First-principles data

Task: estimate the r2SCAN meta-GGA result for Cd substituting for Sc in ordered Sc$_{0.125}$Al$_{0.875}$N (space group Cm) (alloy with ordered site occupancies).
Answer: Bader charge on Cd for defect charge state q = -1 0.94 e

Task: estimate the r2SCAN meta-GGA result for Cd substituting for Dy in Dy$_{2}$O$_{3}$ (space group Ia-3) (Wyckoff 8a site, 6-fold coordinated by O, mean neighbour distance 2.28 Å) (remark: this charge state isn't settled).
Answer: Bader charge on Cd for defect charge state q = +1 1.39 e, Bader charge on Cd for defect charge state q = -1 1.28 e and Bader charge on Cd for defect charge state q = -3 0.13 e